Q: What does r2SCAN+rVV10 give for a surface N atom (bonded to 3 H and Si; donating an H bond to Cl, donating 2 H bonds to N; level with the adsorbate-free surface's top heavy atom) beside reacted HCl (split into Cl (with no bond to the surface) and H (on N)) on β-Si3N4(10-10) with 4.5 NH2 and 4.5 NH per nm² (coverage 0.76 per nm²) (remark: other products may be lower)?
A: The length of the shortest nitrogen–hydrogen bond is 1.03 Å, the longest N-H bond distance is 1.05 Å, the nitrogen–silicon bond length is 1.82 Å, the minimum hydrogen–acceptor distance in hydrogen bonds donated to nitrogen is 1.90 Å and the r(H···Cl) as hydrogen-bond donor is 2.08 Å.